HfPtBi in F-43m; r²SCAN+rVV10; ρ: 14.03 g/cm^3; energy above the convex hull of competing phases: 303 meV/atom; cohesive energy Ec: 5.62 eV atom⁻¹; DOS at EF: 0.85 per eV per atom
Cu3ZrTeI5 in Cm; r²SCAN+rVV10; ρ: 5.57 g/cm^3; cohesive energy Ec: 3.35 eV atom⁻¹
cubic La2O3; DFT-r2SCAN; ρ: 5.88 g/cm^3; energy above the convex hull of competing phases: -443 meV/atom; cohesive energy Ec: 6.96 eV atom⁻¹ [measured: density 5.898 g/cm³ (cubic); La2O3 (P-3m1): cohesive energy 7.0141 eV per atom (0 K)]
LuTaP2 in P6_3/mmc; DFT-r2SCAN; ρ: 9.42 g/cm^3; energy above the convex hull of competing phases: 210 meV/atom; cohesive energy Ec: 5.97 eV atom⁻¹; DOS at EF: 0.27 per eV per atom
SiS in Pnma; r²SCAN+D4; ρ: 2.24 g/cm^3; energy above the convex hull of competing phases: 76 meV/atom [measured: SiS (phase not stated): density 1.85 g/cm³]
Ba5Nb3O11 in P4/mmm; DFT-r2SCAN; ρ: 6.43 g/cm^3; energy above the convex hull of competing phases: 8 meV/atom; cohesive energy Ec: 6.24 eV atom⁻¹; DOS at EF: 0.25 per eV per atom
HfPtSi in F-43m; DFT-r2SCAN; ρ: 11.92 g/cm^3; energy above the convex hull of competing phases: 54 meV/atom; cohesive energy Ec: 6.68 eV atom⁻¹
NaBaP in P-62m; r²SCAN+rVV10; ρ: 3.77 g/cm^3; energy above the convex hull of competing phases: -75 meV/atom; cohesive energy Ec: 3.29 eV atom⁻¹
CsZnGaTe3 in C2/c; DFT-r2SCAN; ρ: 4.95 g/cm^3; energy above the convex hull of competing phases: -3 meV/atom; cohesive energy Ec: 2.76 eV atom⁻¹
LiHfZrIr2CuSn2 in R3m; r²SCAN+rVV10; ρ: 12.03 g/cm^3; energy above the convex hull of competing phases: 45 meV/atom; cohesive energy Ec: 5.75 eV atom⁻¹
Si14CP12H4 in Cm; DFT-r2SCAN; ρ: 1.88 g/cm^3; energy above the convex hull of competing phases: 41 meV/atom; cohesive energy Ec: 4.11 eV atom⁻¹
Sr3LaCu2Al2O10 in P21; DFT-r2SCAN; ρ: 5.23 g/cm^3; energy above the convex hull of competing phases: 31 meV/atom; cohesive energy Ec: 5.61 eV atom⁻¹; DOS at EF: 0.12 per eV per atom
FeCo2Be3Si2 in P4/mmm; DFT-r2SCAN; ρ: 5.70 g/cm^3; cohesive energy Ec: 4.59 eV atom⁻¹; DOS at EF: 0.232 per eV per atom
CaAu5 in F-43m; DFT-r2SCAN; ρ: 14.38 g/cm^3; energy above the convex hull of competing phases: 2 meV/atom; cohesive energy Ec: 3.62 eV atom⁻¹; DOS at EF: 0.27 per eV per atom
PdPtP4 in P2_1/c; DFT-r2SCAN; ρ: 7.50 g/cm^3; energy above the convex hull of competing phases: 31 meV/atom; cohesive energy Ec: 4.50 eV atom⁻¹
Zr7Al4C10 in P-3m1; DFT-r2SCAN; ρ: 5.47 g/cm^3; energy above the convex hull of competing phases: 25 meV/atom; cohesive energy Ec: 6.95 eV atom⁻¹; DOS at EF: 0.12 per eV per atom